DFT results

free-standing rutile (P42/mnm) TiO2(100) slab with 6 cation layers, (2×2) surface cell of 54 Å², 5 HF adsorbed per side by r2SCAN+rVV10 (remark: not checked against measurements; some molecules are loosely bound and turn easily; sensitive to the arrangement of H; the k-mesh can miss a band edge) → ionization energy averaged over both surfaces 7.33 eV, electron affinity averaged over both surfaces 4.87 eV, calculated Eg (counting any surface states) 2.46 eV
unsupported (11-20) film of hexagonal (P-3m1) La2O3, 8 cation layers thick, hkl in the 3.9 × 3.9 × 6.1 Å cell setting, 4 H2O/41 Å² adsorbed on each face by r2SCAN+rVV10 (remark: not checked against measurements; some molecules are loosely bound and turn easily; sensitive to the arrangement of H; the k-mesh can miss a band edge) → ionisation energy on the higher-vacuum-level side 5.62 eV, ionisation potential referenced to the lower of the two faces' vacuum levels 5.44 eV, electron affinity χ on the side with the higher vacuum level 1.36 eV, electron affinity χ at the face with the lower vacuum level 1.18 eV, calculated Eg (counting any surface states) 4.26 eV
vacuum-separated ZrO2 (010) slab containing 6 cation planes and constructed from the non-centrosymmetric orthorhombic structure (space group Pca2_1), polarization ∥ c, clean 2 × 1 supercell (54 Å²), 1 Si in place of Zr, middle layers by r2SCAN+rVV10 (remark: not checked against measurements; the k-mesh can miss a band edge) → ionisation energy on the higher-vacuum-level side 8.04 eV, ionisation potential referenced to the lower of the two faces' vacuum levels 7.95 eV, electron affinity χ on the side with the higher vacuum level 4.32 eV, electron affinity χ at the face with the lower vacuum level 4.23 eV, calculated Eg (counting any surface states) 3.72 eV
free-standing rutile (P42/mnm) TiO2(110) slab with 6 cation layers, 2×1 cell, bare, 2 Sm on Ti sites and 1 O vacancy per 38 Å² cell, dopants in the outermost cation layer by r2SCAN+rVV10 (remark: not checked against measurements; includes a lasting rearrangement of the host; the k-mesh can miss a band edge; 4f levels left out) → E_vac − E_VBM at the surface closest to the dopants 7.19 eV, VBM depth below the far-side vacuum level 7.58 eV, electron affinity (E_vac − EC), near-dopant face 4.93 eV, electron affinity χ on the far side of the film 5.32 eV, calculated Eg (counting any surface states) 2.26 eV
a free-standing (001) film of 2 cation layers cut from tetragonal (P42/nmc) Hf0.5Zr0.5O2, indexed on a 3.6 × 3.6 × 5.2 Å cell, Hf and Zr in alternate planes, with 2 H2O taken up on each face per 26 Å² cell by one-shot HSE06 on r2SCAN+rVV10 orbitals and geometries (remark: this method missed its lab check; it may have no barrier to the lower form; sensitive to the arrangement of H; only metastable; the k-mesh can miss a band edge) → E_vac − E_VBM(bulk) on the side with the higher vacuum level 6.68 eV, depth of the bulk valence band maximum below the lower of the two surface vacuum levels 6.18 eV
(0001) slab in vacuum with 7 cation layers cleaved from bulk wurtzite GaN (space group P6_3mc), 3 H⁺ on the negative surface balanced by as many OH⁻ on the positive surface, adsorbed in a 35 Å² (2×2) cell by one-shot HSE06 on r2SCAN+rVV10 orbitals and geometries (remark: this method missed its lab check; sensitive to the arrangement of H; the k-mesh can miss a band edge) → ionization energy (IE) from the bulk VBM at the face with positive polarization charge 5.74 eV, ionisation energy I from bulk Ev at the surface with negative bound charge 4.78 eV
vacuum-separated HfO2 (111) slab containing 6 cation planes and constructed from the non-centrosymmetric orthorhombic structure (space group Pca2_1), c-axis polarization, 1×2 cell (90 Å²) containing 1 O vacancy and 2 Y in place of Hf, the dopants in the outermost cation plane on the P+ side, with 2 OH⁻ adsorbed on P+ and 2 H⁺ on P− by r2SCAN+rVV10 (remark: not checked against measurements; sensitive to the arrangement of H; the k-mesh can miss a band edge) → ionization energy I at the face with positive polarization charge 6.66 eV, VBM depth below the vacuum level of the negative polar face 6.30 eV, Eea (positively polarised face) 1.92 eV, electron affinity (EA) on the face with negative polarisation charge 1.56 eV, calculated Eg (counting any surface states) 4.74 eV
slab model of the monoclinic Hf0.5Zr0.5O2 (001) surface (P21/c, free-standing, 6 cation layers), 2×1 cell with Hf and Zr in alternating planes, unpassivated surfaces, 1 Ba replacing Hf and 1 O vacancy per 53-Å² cell, dopants centrally placed by one-shot HSE06 on r2SCAN+rVV10 orbitals and geometries (remark: not checked against measurements; the k-mesh can miss a band edge) → ionisation energy at the face with the higher vacuum level before doping 8.00 eV, IP (face with the lower vacuum level prior to doping) 8.12 eV, electron affinity at the face with the higher pre-doping vacuum level 3.26 eV, χ, face with the lower vacuum level pre-doping 3.38 eV, calculated Eg (counting any surface states) 4.74 eV
a free-standing (110) film of 4 cation layers cut from rutile (P42/mnm) GeO2, 2×1 cell, with 1 × (O replaced by 2 Cl) on each face per 36 Å² cell by one-shot HSE06 on r2SCAN+rVV10 orbitals and geometries (remark: this method missed its lab check; the k-mesh can miss a band edge) → mean bulk-based ionization potential (IP) of the top and bottom surfaces 9.33 eV
self-supporting (110) sphalerite-type ZnO film (F-43m) containing 10 cation layers, indices based on a 4.5 × 4.5 × 4.5 Å unit cell, 2×2 supercell, coverage of 3 HF per 58 Å² on each side by one-shot HSE06 on r2SCAN+rVV10 orbitals and geometries (remark: this method missed its lab check; sensitive to the arrangement of H; the k-mesh can miss a band edge) → mean bulk-based ionization potential (IP) of the top and bottom surfaces 7.53 eV
a free-standing (100) film of 4 cation layers cut from cubic (fluorite, Fm-3m) CeO2, bare by r2SCAN+rVV10 (remark: not checked against measurements; the k-mesh can miss a band edge) → ionization energy averaged over both surfaces 7.12 eV, electron affinity averaged over both surfaces 5.24 eV, calculated Eg (counting any surface states) 1.89 eV
free-standing (101) slab of tetragonal (P42/nmc) ZrO2 with 6 cation layers, indexed on a 3.6 × 3.6 × 5.2 Å cell, clean, co-doped with 1 La for Zr and 1 F for O per 45 Å² cell in the outermost cation layer by one-shot HSE06 on r2SCAN+rVV10 orbitals and geometries (remark: not checked against measurements; the k-mesh can miss a band edge) → E_vac − E_VBM at the surface closest to the dopants 7.46 eV, VBM depth below the far-side vacuum level 7.89 eV, electron affinity (E_vac − EC), near-dopant face 2.00 eV, electron affinity χ on the far side of the film 2.42 eV, calculated Eg (counting any surface states) 5.47 eV